Simulation summary

- CsBa2YI8 (cesium barium yttrium iodide) (P2/m): r²SCAN+rVV10 mean Cs Bader volume 40.1 Å³, mean Ba Bader volume 30.8 Å³, mean Y Bader volume 16.1 Å³, mean I Bader volume 57.4 Å³
- FrPd2F5 (francium palladium fluoride) (Imma): DFT-r2SCAN mean Fr Bader volume 38.4 Å³, mean Pd Bader volume 16.3 Å³, mean F Bader volume 14.1 Å³
- Pd2AuF11 (palladium gold fluoride) (Ibam): r²SCAN+rVV10 mean Pd Bader volume 10.6 Å³, mean Au Bader volume 20.0 Å³, mean F Bader volume 14.7 Å³
- AgCrZrS4 (silver chromium zirconium sulfide) (Cm): DFT-r2SCAN mean Ag Bader volume 18.7 Å³, mean Cr Bader volume 9.9 Å³, mean Zr Bader volume 12.1 Å³, mean S Bader volume 25.4 Å³
- Mn3OF5 (Cm): r²SCAN+U mean Mn Bader volume 9.4 Å³, mean O Bader volume 14.7 Å³, mean F Bader volume 13.8 Å³
- Li2SbPO2F6 (P1): DFT-r2SCAN mean Li Bader volume 3.1 Å³, mean Sb Bader volume 20.1 Å³, mean P Bader volume 2.9 Å³, mean O Bader volume 17.6 Å³, mean F Bader volume 16.2 Å³
- K2FeSO4F3 (Pbcn): r²SCAN+U mean K Bader volume 20.2 Å³, mean Fe Bader volume 7.3 Å³, mean S Bader volume 3.5 Å³, mean O Bader volume 16.7 Å³, mean F Bader volume 15.5 Å³
- C22H8F8 (P-1): r²SCAN+rVV10 mean C Bader volume 9.6 Å³, mean H Bader volume 6.4 Å³, mean F Bader volume 14.7 Å³